First-principles data

molybdenum phosphide (MoP) (space group P3m1), substitutional Zr impurity at the Mo site (Zr$_{Mo}$), 1 out of 18 by PBEsol → energy of substitution -0.7 eV
SnSi3 (space group P3m1), neutral Si interstitial, 48-atom cell by PBEsol → density of electronic states g(E) within roughly 0.4 eV on either side of the Fermi level 0.136 states/eV per atom
Sn2Si5 (space group P1), Ge substituting for Si (site 7 of 10), 1 in 20 by LDA (remark: doubtful: it includes the strain energy of another functional's geometry) → energy of substitution 0.0 eV
scandium hafnium phosphide (Sc$_{2}$HfP$_{2}$) (space group P4/mbm), substitutional Te impurity at the P site (Te$_{P}$), 1 out of 16 by TASK → density of electronic states g(E) within roughly 0.4 eV on either side of the Fermi level 0.597 states/eV per atom
CoPtNi$_{3}$Al$_{3}$ intermetallic (space group P4mm) by PET-OMat-S (machine-learned potential) → C$_{44}$ 123.1 GPa, ν (Hill average) 0.341, polycrystalline longitudinal elastic wave velocity v$_{l}$ 5.474 km/s, speed of sound (shear waves, polycrystal) 2.687 km/s, θ$_{D}$^el 390.4 K
InAl$_{5}$N$_{5}$As (space group P3m1), neutral missing N atom (V$_{N}$) (site 2 of 5), relative to the pure elements, supercell of 36 atoms by TM (remark: doubtful: it includes the strain energy of another functional's geometry) → energy of formation 5.7 eV
SrGeF$_{6}$ (110) surface (space group Fm$\bar{3}$m), 14.9 Å thin film by HSE06 → calculated band gap 7.0 eV
manganese aluminum silicide (MnAlSi) (space group Pnma) by LDA → directionally averaged hole effective mass (harmonic mean) 1.177 m_e
Y$_{4}$SiSb$_{2}$ (space group I$\bar{4}$2d), substitutional Bi impurity at the Sb site (Bi$_{Sb}$), 1 out of 8 by HSEsol → density of electronic states g(E) within roughly 0.4 eV on either side of the Fermi level 0.689 states/eV per atom
Zr2TiAu (space group P4/mmm), (110) surface, 6.6 Å film by HSE06 (remark: doubtful: it includes the strain energy of another functional's geometry) → surface energy per unit area 1.7 J m-2
scandium selenide (Sc$_{2}$Se$_{3}$) (space group P2$_{1}$/m), (010) facet, 5.7 Å thin film by HSE06 → calculated E$_{g}$^dir 2.095 eV; vs lab value: bulk Sc2Se3 (Fddd): band gap 2.13 eV
HgPb$_{4}$Se$_{4}$Te (space group I4mm) by r2SCAN → atomic volume 30 A^3/atom
Sr$_{4}$Zn$_{3}$Ga intermetallic (space group Pmm2), neutral Ga interstitial (Ga$_{i}$), cell size N$_{atoms}$ = 32 by HSE06 → density of electronic states g(E) within roughly 0.4 eV on either side of the Fermi level 0.638 states/eV per atom
lanthanum zinc carbide (LaZnC) (space group C2/m), substitutional Mg impurity at the Zn site (Mg$_{Zn}$), 1 out of 8 by vdW-DF-C09 → density of electronic states g(E) within roughly 0.4 eV on either side of the Fermi level 0.676 states/eV per atom
Sc3RhCo2 (space group P4/mmm), (101) surface, 11.8 Å film by vdW-DF → spin polarization near E$_{F}$ 7.30 %, highest spin magnetic moment among all atomic sites 1.376 μB
LuAgTe2 (space group P-421m), (101) surface, 7.7 Å film by AM05 (remark: doubtful: it includes the strain energy of another functional's geometry) → surface energy per unit area 0.4 J m-2
Zr2RuPd (space group P4/mmm) by PBEsol (remark: without LO-TO splitting) → highest phonon wavenumber at q = 0 (without LO–TO splitting) 229 cm⁻¹
Fe13Ir3 (space group P4/mmm) by HSE06 → density of electronic states g(E) within roughly 0.4 eV on either side of the Fermi level 0.390 states/eV per atom, spin polarization near E$_{F}$ -45.12 %, highest spin magnetic moment among all atomic sites 3.272 μB
scandium manganese titanium oxide (Sc$_{2}$MnTiO$_{6}$) (space group R3) by r2SCAN → calculated largest gap near E$_{F}$ 1.866 eV, calculated occupied-unoccupied gap 1.866 eV
MgBi$_{2}$ intermetallic (space group C2/m) by rVV10 (remark: doubtful: it includes the strain energy of another functional's geometry) → E$_{f}$ 0.0 eV/atom
barium strontium iron oxide (BaSr$_{2}$FeO$_{5}$), slab cut parallel to the (010) plane, ~12 Å thick, indexed on the ordered crystal's axes, outermost O replaced by Se by vdW-DF-cx → net magnetization 0.4 μB per atom
Nb$_{3}$AsP$_{2}$ (010) surface (space group Fdd2), 10.7 Å thin film by MACE-MPA-0 (machine-learned potential) → surface energy per unit area 1.7 J m-2
VCr$_{5}$ intermetallic (space group Cmmm), (100) facet, 12.0 Å thin film by PBEsol → surface energy per unit area 3.5 J m-2
TiCu5 (space group F-43m) by optB88-vdW → E$_{f}$ 0.0 eV/atom
iridium zinc silicide (Ir$_{4}$Zn$_{3}$Si) (space group I4/mmm), neutral interstitial O (O$_{i}$), relative to the pure elements, supercell of 32 atoms by optPBE-vdW (remark: doubtful: it includes the strain energy of another functional's geometry) → energy of formation 1.9 eV
SrPbHf2O6 (space group Imm2), neutral O vacancy (site 1 of 3), 30-atom cell, from the pure elements by LDA → energy of formation 6.7 eV
Cu$_{4}$Zn$_{3}$ intermetallic (space group R$\bar{3}$), substitutional Ga impurity at the Zn site (Ga$_{Zn}$), 1 out of 12 by r2SCAN → energy of substitution -0.1 eV
Zr$_{5}$Ga$_{3}$ intermetallic, slab cut parallel to the (101) plane, ~7 Å thick by PBEsol → WF 3.8 eV
HfPtPdCu (space group I-4m2), neutral Cu-on-Pt antisite, 32-atom cell, from the pure elements by PET-OMat-S (machine-learned potential) → energy of formation 1.7 eV
Sc5As4Se (space group I4/m), (110) surface, 18.1 Å film by PET-OMat-S (machine-learned potential) → surface energy per unit area 1.1 J m-2
Mg$_{2}$Ga intermetallic (space group P$\bar{6}$2m), (10$\bar{1}$0) facet, 20.1 Å thin film by r2SCAN → average distance from each atom to its closest neighbor 2.815 Å, distance between the top and bottom atomic planes of the slab 18.44 Å, separation of the closest pair of atoms 2.742 Å
HfCrN (space group P4/nmm), (100) surface, 9.3 Å film by SevenNet-0 (machine-learned potential) → surface energy per unit area 2.1 J m-2